{"compound": "monoclinic LiAg2F6", "space_group": "#7", "method": "r²SCAN", "computed band gap [eV]": 0.1}
{"compound": "rhombohedral SrSnN2", "space_group": "#166", "method": "DD-r2SCANH with spin-orbit coupling", "computed band gap [eV]": 2.5}